When Al(C2H5)I2 adsorbate on the aluminum-terminated (001) face of θ-CuAl2 is calculated with optB88-vdW//rev-vdW-DF2 (remark: the same calculation in rev-vdW-DF2 missed its lab check), the E_ads (negative if bound) is -2.10 eV and the reaction energy to form it from solid aluminum and gaseous CH4, HI and H2 is -2.86 eV.
We ran RPBE//rev-vdW-DF2 on the reaction Rh(CH2CHCHCH2)Cp(g) + 19 O3(g) → Rh(s) + 9 CO2(g) + 9/2 H2(g) + 19 O2(g) + H2O(g) (remark: this method missed its lab check, putting depositions too far uphill) and found that its ΔE_rxn (electronic) is -66.58 eV, its ΔG_rxn (200 °C, each gas at 1 bar) is -75.79 eV, its ΔG_rxn (300 °C, each gas at 1 bar) is -77.63 eV and its ΔG_rxn (400 °C, each gas at 1 bar) is -79.44 eV.
We ran rev-vdW-DF2//r²SCAN+rVV10 on the reaction MoO2Br2 → MoO2Br* + Br* on Cu (111), bare (slab cell with a surface area of 0.88 nm²) (remark: r2SCAN+rVV10 missed its lab check on barriers; a structure isn't fully relaxed; an unconfirmed saddle) and found that its saddle-point energy relative to the isolated reactants is -1.13 eV.
When the etch step (*Si)SiHF2 → *SiH + SiF2(g) (SiF2 leaving) on Si(111), with one H on each top Si atom (1.15 nm² cell) is calculated with ωB97M-V//r²SCAN+rVV10 with a CCSD(T) cluster correction (remark: not checked against measurements), the energy change of the surface reaction up to the adsorbed products, without desorption is 1.52 eV.
We ran r²SCAN+rVV10 on TiI4 on p(2×2)-O/Ru(0001), 0.25 ML O in hcp hollows (undissociated, 0.99 molecules/nm²) (remark: partly dissociated, with a bond stretched by over 18%; at best metastable, as a reacted form is lower in r2SCAN+rVV10; a bond of the surface opens) and found that its distortion energy of the surface on adsorption is 1.79 eV, its adsorbate distortion energy is 3.24 eV, its interaction energy of the deformed adsorbate and surface is -9.77 eV, its E_ads,nl (nonlocal dispersion part of the adsorption energy) is -1.20 eV, its zero-point vibrational energy difference upon adsorption is 0.02 eV and its harmonic wavenumber of the highest-frequency adsorbate mode is 650 cm^-1.
When SiO⁺ formation from gas-phase SiOBr (e⁻ + SiOBr → SiO⁺ + Br + 2e⁻) is calculated with B2GP-PLYP-D3(BJ)//ωB97X-D3(BJ) (remark: not checked against measurements), the thermodynamic threshold energy at 0 K is 12.83 eV.
We ran PBEsol on rescaled r²SCAN geometries on the bound vacancy–carbon pair in cubic Nb in Im-3m, no. 229 (remark: not checked against measurements) and found that its log₁₀(N_vac/N_host) for a trapped C fraction of 0.5 at T = 100 °C is -6.4, its log₁₀(N_vac/N_host) for a trapped C fraction of 0.5 at T = 400 °C is -4.0 and its log₁₀(N_vac/N_host) for a trapped C fraction of 0.5 at T = 800 °C is -2.8.
When Hf(N(CH3)2)2(NH3)Cp adsorbed on Hf/N-terminated HfN(100) is calculated with RPBE//rev-vdW-DF2 (remark: the same calculation in rev-vdW-DF2 missed its lab check; the program warned about an electronic state), the reaction energy to form it from solid hafnium and gaseous CH4, NH3 and H2 is 9.83 eV.
When the Li + As system (two neutral atoms in free space) (zero of energy at infinitely separated atoms, lowest electronic state obtained) is calculated with scalar-relativistic Hartree-Fock (remark: not checked against measurements), the interatomic potential energy U(r) at r = 0.8 Å is 52.10 eV, the interatomic potential energy U(r) at r = 0.9 Å is 34.09 eV, the interatomic potential energy U(r) at r = 1 Å is 23.36 eV, the interatomic potential energy U(r) at r = 1.1 Å is 16.64 eV, the interatomic potential energy U(r) at r = 1.2 Å is 12.21 eV and the interatomic potential energy U(r) at r = 1.3 Å is 9.157 eV.
When the oxidation of the Si–Si bond in the silicon cluster model SiH2(OH)-SiF3 by HO2⁻ in aqueous solution (multistep oxidation in 1 M etchant with 3 extra explicit solvent waters) is calculated with r²SCAN-D4/SMD//B3LYP-D4 (remark: this method missed its lab check; the change with temperature is unreliable), the log10 of the Eyring rate constant per bond (s⁻¹) at 80 °C and 1 M etchant is 11.8.
When the gas-phase reaction Hf(NMe2)2(OH)2 → Hf(NMe2)(OH)2 + NMe2 is calculated with PBE0-D3(BJ), the Hf-N bond length to the leaving ligand in the reactant is 2.031 angstrom, the total WMBO to the leaving ligand is 0.94, the k_rel (relaxed force constant) of the bond undergoing dissociation is 309 N/m, the net Bader charge on the leaving group in the reactant is -0.60 e and the electronic bond dissociation energy without fragment relaxation is 396 kJ/mol.
We ran transition-state theory on ωB97M-V//r²SCAN+rVV10 on tetrakis(tert-butoxo)hafnium adsorbed on a full inhibitor layer of acetic acid (bound by AcOH + OH* → C2H3O2* + H2O; 6.7 per nm²), less one molecule per cell, on amorphous HfO2 with 6.7 OH per nm² (1.19 nm² cell, gas at 10 Pa) (remark: not checked against measurements; crowded by its periodic images; one patch of a glass that a learned potential made; with estimated vibrations) and found that its common logarithm of the fraction of sites occupied by the intact molecule at equilibrium at 250 °C, disregarding reactions is -5.8.
When a coherent periodic TiO2/GeO2 multilayer in the anatase structure with (100)-oriented layers (1 and 1 cation planes in turn, stress-free, space group P21/m, the ideal anatase cell's axes) is calculated with LDA (remark: the same calculation in r2SCAN+rVV10 missed its lab check), the frequency of the a-polarised soft phonon is 299 cm^-1, the soft-mode frequency along the b axis is 310 cm^-1, the ω_soft (E ∥ c) is 466 cm^-1, the ratio of the soft-mode dielectric strength to the ionic permittivity along a is 0.24, the fraction of the b-axis ionic permittivity due to the soft mode is 0.48 and the fraction of the c-axis ionic permittivity due to the soft mode is 0.97.
We ran r²SCAN + spin-orbit coupling on cubic MgAg2In in Fm-3m, no. 225 (remark: not checked against measurements; the lattice has imaginary phonons at 295 K in one or more functionals) and found that its total Fermi surface area, summed over both spins is 25.1 Å⁻², its average Fermi velocity is 14.6 ×10⁵ m/s and its N(E_F) is 0.202 states/(eV atom).
When a free-standing [110] NW (diameter 0.46 nm) of cubic Pt in Fm-3m, no. 225 (3-atom repeat unit) is calculated with RPBE on rescaled PBEsol geometries (remark: not checked against measurements), the per-atom excess energy E_exc vs. bulk (0 K) is 1.516 eV/atom and the excess energy normalized by the nominal surface area at 0 K is 1.77 J/m^2.
We ran r²SCAN+rVV10//rev-vdW-DF2 on the reaction CH3CH(CH3)NCHCH* → CH3C(CH3)NCHCH* + H* on Si-terminated NiSi2(111) (remark: not checked against measurements) and found that its energy change of the surface reaction, each species adsorbed on its own is 0.69 eV.
We ran r²SCAN-D4//ωB97X-D3(BJ) on the gas-phase dissociative electron attachment e⁻ + ZnMeCl → ZnMe⁻ + Cl (remark: not checked against measurements) and found that its thermodynamic threshold energy at 0 K is 3.93 eV.
When a Ga atom (bonded to 4 O at 1.85 to 1.90 Å) in a-InGaZnO (In:Ga:Zn = 3:2:1) (sample 2, generated by quenching, no defect introduced) is calculated with HSE06 on r²SCAN geometries (remark: such values missed their lab check; a learned potential made the glass), the ⁷¹Ga quadrupole coupling C_Q (eQV_zz/h) is 11.3 MHz.
When an N atom (bonded to 3 C and Al) of intact adsorbed AlH3(NMe3) on clean NiAl(110) surface (surface coverage 1.08 nm⁻²) is calculated with r²SCAN+rVV10, the bond length d(N-C) is 1.48 angstrom, the bond length d(N-Al) is 2.07 angstrom and the height above the topmost non-hydrogen atom of the adsorbate-free surface is 3.6 angstrom.
We ran harmonic transition-state theory on optB88-vdW//rev-vdW-DF2 on CH3CH2CHC(ads) → CH3CHCHC(ads) + H(ads) on the W(110) surface (remark: the same calculation in rev-vdW-DF2 missed its lab check on barriers) and found that its log10 k_f(200 °C) in s⁻¹ is 9.9, its log10 k_f(300 °C) in s⁻¹ is 10.4, its log10 k_f(400 °C) in s⁻¹ is 10.8 and its log10(k_rev/s⁻¹) at 300 °C, per site at unit coverages is 5.8.
When the Si_Hf-O_i complex in monoclinic HfZrO4 in Pc, no. 7 (polar orthorhombic phase, alternating Hf and Zr (001) layers, charge state 0, C1 symmetry) is calculated with HSE06 at r²SCAN's lattice (remark: the structure may be metastable in r2SCAN), the O–O bond length at the defect is 1.405 angstrom and the ⟨d(Si–O)⟩ over 3 O neighbors of the defect Si is 1.771 angstrom.
We ran LAK + Boltzmann transport with a constant mean free path on L12 LaPd3 (r2SCAN-optimized geometry) (remark: not checked against measurements) and found that its transverse orbital magnetoresistance ratio averaged over three axes for field times mean free path of 100 T nm is 0.17 %, its transverse orbital magnetoresistance ratio averaged over three axes for field times mean free path of 1000 T nm is 12 %, its longitudinal orbital magnetoresistance Δρ/ρ at Bℓ = 100 T nm, averaged over three axes is 0.23 % and its longitudinal orbital magnetoresistance Δρ/ρ at Bℓ = 1000 T nm, averaged over three axes is 14 %.
We ran PBEsol on r²SCAN+rVV10 geometries on a vacancy of O at the 180° domain wall on (21-30) in wurtzite ZnO (an IDB* with a kink every 2½ cells, whose step moves those kinks, charge 0, one defect per 89 Å² of wall) (remark: not checked against measurements) and found that its defect–wall interaction energy, with attraction counted as positive is 0.102 eV and its absolute energy difference between the two domains is 0.000 eV.
When perovskite SrTiO3 with 3 Ba for Sr in 4 formula units (lowest arrangement found, (110) film at 0% biaxial strain, space group Pm) is calculated with LDA (remark: not checked against measurements; for one orientation of the dopants), the energy cost of straining the stress-free cell is -0.2 meV per formula unit and the in-plane stress (σ_xx + σ_yy)/2 (tensile positive) is 0.1 GPa.